Compound & Symmetry & Case & Method & Remark & Result \\
\hline
Mn2FeAs & No. 216 & uniaxial [111] strain of -1% & r2SCAN & doubtful & density of states within about 0.2 eV of the Fermi level 0.434 states/eV per atom; mean Fermi velocity 2.712 10⁵ m/s; spin polarisation near the Fermi level 98.28 %; largest spin moment on one atom 2.998 μB \\
ordered MgS0.125Se0.875 & No. 156 & -1.5% (0001) biaxial strain & GW (G0W0@PBEsol) & - & theoretical smallest direct gap 4.063 eV \\
MnNF & Pmn21 & at 2 GPa & LAK & - & largest spin moment on one atom 2.609 μB \\
RhFe7 & No. 225 & - & r2SCAN+rVV10 & - & volume 12.4 Å³ per atom \\
CF5NS2 & No. 2 & - & LDA & doubtful & hole mass (harmonic mean over directions) 6.934 m_e \\
C9H3BCl4F2N2 & No. 2 & - & HSE06+D3(BJ) & doubtful & electron effective mass 3.20 electron masses \\
CuLi2IrH6 & No. 164 & - & SG4 & - & volume 9.4 Å³ per atom \\
MnAl2 & No. 123 & - & HSE06 & doubtful: it includes the strain energy of another functional's geometry & formation energy 0.11 eV per atom \\
Ta4MoSSe9 & No. 160 & - & r2SCAN+rVV10 & - & lattice constant a 3.413 Å; lattice constant c 96.30 Å; density 8.013 g/cm³; mean distance to the nearest neighbour 2.564 Å \\
Ru3MoN2 & No. 156 & with the lattice vectors of Ta3MoN2 & MS1 & doubtful: a control may not isolate what it is meant to, or may not be quite as described & density of states within about 0.2 eV of the Fermi level 0.596 states/eV per atom \\
ordered Sc0.5Ga0.5N & No. 156 & - & GLLB-SC & - & theoretical band gap 3.82 eV \\
Co4InNi & P-6m2 & - & PBEsol & - & density of states within about 0.2 eV of the Fermi level 0.941 states/eV per atom; spin polarisation near the Fermi level -60.85 %; largest spin moment on one atom 1.747 μB; magnetocrystalline anisotropy (positive for an easy axis) 0.054 meV/atom; magnetocrystalline anisotropy per volume (positive for an easy axis) 0.712 MJ/m³; orbital moment of the most magnetic element 0.083 μB \\